Simulation summary

monoclinic C5Ti4V2 in C2/m | r²SCAN | net spin moment 0.0 μB per atom
monoclinic H6K3O6Yb in C2/c | r²SCAN (remark: the magnetic order is undecided) | net spin moment 0.1 μB per atom
monoclinic P5Sb in P2/m | r2SCAN+rVV10 | net spin moment 0.0 μB per atom
rhombohedral As12Co3Ni in R-3 | r²SCAN (remark: the magnetic order is undecided) | net spin moment 0.0 μB per atom
tetragonal cuprous tetrachloroaluminate (CuAlCl4) in I-4 | HSE | net spin moment 0.0 μB per atom
hexagonal C6Ge5Hf12Pb in P-62m | r²SCAN | net spin moment 0.0 μB per atom
orthorhombic HfO6Zr2 in Pbca | r²SCAN | net spin moment 0.0 μB per atom
trigonal Bi2Br12CdMgZn in P312 | r²SCAN | net spin moment 0.0 μB per atom
trigonal Bi2InRh2 in P-3m1 | GGA-PBEsol | net spin moment 0.0 μB per atom
Zr5OsTe3 in C2/m | r²SCAN | net spin moment 0.0 μB per atom
tetragonal rhodium orthovanadate (RhVO4) in I4_1md | HSE | net spin moment 0.0 μB per atom
TmRhGe in Pnma | r²SCAN (remark: 4f moments left out) | net spin moment 0.0 μB per atom
tetragonal CuF48Sn7Ti8 in P4/m | r²SCAN | net spin moment 0.0 μB per atom
BaGeF6 in R-3 | r2SCAN+rVV10 | net spin moment 0.0 μB per atom
orthorhombic Au6MgPd in Fmmm | r²SCAN | net spin moment 0.0 μB per atom
monoclinic Ru8Sn5Ta3 in Cm | r²SCAN | net spin moment 0.0 μB per atom